First-principles data

[r2SCAN+SOC] Zr2Ti3NbN6 [No. 156], Bi replacing Zr (Bi(Zr)) (site 1 of 2), 1 out of 8: density of states within about 0.4 eV of the Fermi level = 0.382 states/eV per atom
[r²SCAN] V13Mo3 [No. 38], neutral missing vanadium atom (Va(V)) (site 3 of 7), 32 atoms/cell: mean outward shift of the defect site's first shell of neighbours = -0.032 Å, largest shift of a host atom = 0.139 Å
[r2SCAN+SOC] Ti3TaAl2C2 [P3m1], B substituting for C (next to 6 Ti), 12.5% B: density of states within about 0.4 eV of the Fermi level = 0.375 states/eV per atom
[r²SCAN] Sc5SnBi4 [I4/m], (110) surface, 13.2 Å film: work function = 4.5 eV